Q: What does r2SCAN+rVV10 give for I4/mmm TiAl3(112) on Fm-3m CaF2(110)?
A: The shortest distance across is 1.95 Å and the interface dipole is 2.24 eV.

Q: What does r2SCAN+rVV10 give for Fm-3m SrO(100) deposited on P-3m1 CaMg2N2(0001)?
A: The work of separation is 0.537 J/m², the shortest distance across is 2.20 Å and the interface dipole is -1.35 eV.

Task: estimate the DFT (r2SCAN) result for Cd/CdSe(000-1).
Answer: interface energy 0.302 J/m²

Q: What does r2SCAN+rVV10 give for P4/nmm PbBrF(001) deposited on R-3m KHoS2(10-14)?
A: The work of separation is 0.483 J/m², the shortest distance across is 2.95 Å and the interface dipole is 0.894 eV.

Task: estimate the r2SCAN+rVV10 with HSE06 band edges result for P42/mnm SnO2(110) on F-43m BAs(110).
Answer: valence offset (film less substrate) -2.74 eV and conduction offset (film less substrate) -1.65 eV

Q: What does DFT (r2SCAN) give for Mn5FeCo2Ni4 [P4/mmm, #123]?
A: The bulk modulus is 164 GPa.

Task: estimate the r2SCAN+rVV10 result for Fm-3m KBr(110) on P-4m2 HgCdTe2(112) [zincblende (110)], fit 3.
Answer: work of separation 0.411 J/m², shortest distance across 2.81 Å and interface dipole -0.946 eV

Task: estimate the DFT-PBEsol result for TiW2C [P4/nmm, #129].
Answer: volume 13 Å³ per atom